Calculated properties

compound; symmetry; case; method; result
Cd; R-3m, No. 166; -; PBEsol; "DOS near EF (about ±0.2 eV) 0.336 states/eV per atom; avg. Fermi velocity vF 14.30 10⁵ m/s; C11 57.24 GPa; C12 53.98 GPa; C13 53.37 GPa; C33 106.5 GPa"
CoPdNi2; C2/m; +2% uniaxial strain along [100]; PBEsol; "DOS near EF (about ±0.2 eV) 1.188 states/eV per atom; avg. Fermi velocity vF 2.683 10⁵ m/s; spin polarization near EF -74.34 %; max. atomic spin moment ms 1.832 μ_B; energy difference ΔE with respect to the unstrained lattice 4.127 meV atom⁻¹; longitudinal stress in uniaxial tension (+) or compression (−) 5.710 GPa"
TiCuAl2; P4/mmm, No. 123; -; WC; "DOS near EF (about ±0.2 eV) 0.452 states/eV per atom; avg. Fermi velocity vF 4.599 10⁵ m/s"
PbSnBi2; P3m1, No. 156; -; MS2; DOS near EF (about ±0.2 eV) 0.297 states/eV per atom
ThCr2Si2-type LaPd2As2; -; +1.5% biaxial strain in the (001) plane; r²SCAN; "DOS near EF (about ±0.2 eV) 0.307 states/eV per atom; energy difference ΔE with respect to the unstrained lattice 3.287 meV atom⁻¹; mean biaxial stress (tension positive) 1.713 GPa"
Ti2ZrMoC4; P2/m, No. 10; -; r²SCAN; DOS near EF (about ±0.2 eV) 0.368 states/eV per atom
GaAlB2N4; P3m1, No. 156; at 8 GPa; r²SCAN+rVV10; DOS near EF (about ±0.2 eV) 0.342 states/eV per atom
WMoN2; Pmc21, No. 26; -; rSCAN; DOS near EF (about ±0.2 eV) 0.354 states/eV per atom